- Ba2 Cu1 Hg1 O4 (space group No. 123): DFT-LDA lowest optical-branch frequency at the BZ center (negative for an imaginary mode) 62.11 cm⁻¹
- Al3 Cu2 Ni1 (space group No. 42): EAM (force field) (remark: doubtful: it relaxed to a cell whose proportions differ from the given one's by over 8%) lowest optical-branch frequency at the BZ center (negative for an imaginary mode) 51.72 cm⁻¹
- Al1 O3 Y1 (space group No. 155), +2.4% uniaxial strain along [1-100], other dimensions held: r2SCAN meta-GGA lowest optical-branch frequency at the BZ center (negative for an imaginary mode) 120.7 cm⁻¹
- C2 Si1 Ti1 (space group No. 156), +1% biaxial strain in the (0001) plane: DFT-LDA lowest optical-branch frequency at the BZ center (negative for an imaginary mode) 68.78 cm⁻¹
- geversite (PtSb$_{2}$): r2SCAN meta-GGA lowest optical-branch frequency at the BZ center (negative for an imaginary mode) 79.36 cm⁻¹
- Hf1 O5 W1 (space group No. 107): SevenNet-l3i5 (machine-learned potential) lowest optical-branch frequency at the BZ center (negative for an imaginary mode) -167.0 cm⁻¹
- TiAlN2 (space group P4/mmm): GGA-PBEsol lowest optical-branch frequency at the BZ center (negative for an imaginary mode) 283.2 cm⁻¹
- CsScHf2O6 (space group P4/mmm): MACE-MPA-0 (machine-learned potential) lowest optical-branch frequency at the BZ center (negative for an imaginary mode) -305.7 cm⁻¹
- HfGeO4 (space group I-4m2): DFT-LDA lowest optical-branch frequency at the BZ center (negative for an imaginary mode) 148.8 cm⁻¹, relative permittivity ε$_{r}$ (electronic contribution, averaged over directions) 4.186, orientationally averaged refractive index in the long-wavelength limit 2.046, extraordinary minus ordinary refractive index 0.012
- In1 Se1 (space group No. 140): GGA-PBE lowest optical-branch frequency at the BZ center (negative for an imaginary mode) -81.51 cm⁻¹
- C1 O4 Si1 (space group No. 65): PBEsol+D3(BJ)-ATM lowest optical-branch frequency at the BZ center (negative for an imaginary mode) -669.0 cm⁻¹
- Bi1 Ge1 Sb1 Te4 (space group No. 119): PET-OMAD-S (machine-learned potential) lowest optical-branch frequency at the BZ center (negative for an imaginary mode) -82.37 cm⁻¹
- Hf1 Pt1 S4 (space group No. 10), -4.5% uniaxial strain along [001], other dimensions held: PBE+D3(BJ) lowest optical-branch frequency at the BZ center (negative for an imaginary mode) -83.49 cm⁻¹
- Si1 Te1 Zr1 (space group No. 129), -3% uniaxial strain along [110], other dimensions held: r2SCAN+rVV10 (remark: doubtful: it relaxed to a cell whose proportions differ from the given one's by over 8%) lowest optical-branch frequency at the BZ center (negative for an imaginary mode) 73.93 cm⁻¹
- ordered MoS$_{1.25}$Se$_{0.75}$ (space group No. 156): r2SCAN+D3(BJ) lowest optical-branch frequency at the BZ center (negative for an imaginary mode) 18.92 cm⁻¹
- GeSi2 (space group Imma), at 6 GPa: r2SCAN meta-GGA lowest optical-branch frequency at the BZ center (negative for an imaginary mode) 99.65 cm⁻¹
- CsCu2Br3 (space group Cmcm): GGA-PBEsol lowest optical-branch frequency at the BZ center (negative for an imaginary mode) 19.47 cm⁻¹, relative permittivity ε$_{r}$ (electronic contribution, averaged over directions) 3.943, orientationally averaged refractive index in the long-wavelength limit 1.986
- ordered AlP$_{0.5}$As$_{0.5}$ (space group No. 160): GFN1-xTB (tight binding) lowest optical-branch frequency at the BZ center (negative for an imaginary mode) 42.72 cm⁻¹
- As1 F4 Na1 (space group No. 65): PET-MAD-S 1.6 (machine-learned potential) lowest optical-branch frequency at the BZ center (negative for an imaginary mode) -315.8 cm⁻¹
- ordered Hg$_{0.5}$Zn$_{0.5}$Se$_{0.5}$Te$_{0.5}$ (space group No. 156): GGA-PBE lowest optical-branch frequency at the BZ center (negative for an imaginary mode) 28.94 cm⁻¹
- ordered CdSe$_{0.5}$Te$_{0.5}$ (space group No. 115): rev-vdW-DF2 lowest optical-branch frequency at the BZ center (negative for an imaginary mode) 39.73 cm⁻¹
- Co2 Rh1 (space group No. 12): MACE-MPA-0 (machine-learned potential) lowest optical-branch frequency at the BZ center (negative for an imaginary mode) 102.3 cm⁻¹
- Al3 As7 Ga4 (space group No. 160): PET-OMat-S (machine-learned potential) lowest optical-branch frequency at the BZ center (negative for an imaginary mode) 34.01 cm⁻¹
- trigonal Te (space group P3221), -1.6% uniaxial strain along [1-100]: revPBE (remark: doubtful: the differences between the cells may be largely numerical noise or rounding) lowest optical-branch frequency at the BZ center (negative for an imaginary mode) 80.29 cm⁻¹
- ordered In$_{0.25}$Al$_{0.75}$P$_{0.5}$As$_{0.5}$ (space group No. 25), -1.5% biaxial strain in the (010) plane: GGA-PBEsol lowest optical-branch frequency at the BZ center (negative for an imaginary mode) 57.60 cm⁻¹
- ordered In$_{0.5}$Al$_{0.5}$P$_{0.5}$As$_{0.5}$ (space group No. 25): GGA-PBEsol lowest optical-branch frequency at the BZ center (negative for an imaginary mode) 76.87 cm⁻¹
- TaWO4 (space group I-4m2): PET-MAD-S 1.6 (machine-learned potential) lowest optical-branch frequency at the BZ center (negative for an imaginary mode) 76.22 cm⁻¹
- LaYO3 (space group P21/m): GGA-PBEsol lowest optical-branch frequency at the BZ center (negative for an imaginary mode) 91.79 cm⁻¹, relative permittivity ε$_{r}$ (electronic contribution, averaged over directions) 4.714, orientationally averaged refractive index in the long-wavelength limit 2.171
- 1T-HfSe$_{2}$, -3% biaxial strain in the (0001) plane, other dimensions held: PBE+D3(BJ) lowest optical-branch frequency at the BZ center (negative for an imaginary mode) 113.3 cm⁻¹
- Al1 As1 Ir2 Pt2 (space group No. 99): PET-MAD-S 1.6 (machine-learned potential) lowest optical-branch frequency at the BZ center (negative for an imaginary mode) -26.48 cm⁻¹
- Cd3ZnSe2Te2 (space group P3m1): Stillinger-Weber (force field) lowest optical-branch frequency at the BZ center (negative for an imaginary mode) 40.90 cm⁻¹
- Cu1 In5 Ni4 (space group No. 83): SevenNet-0 (machine-learned potential) lowest optical-branch frequency at the BZ center (negative for an imaginary mode) 45.33 cm⁻¹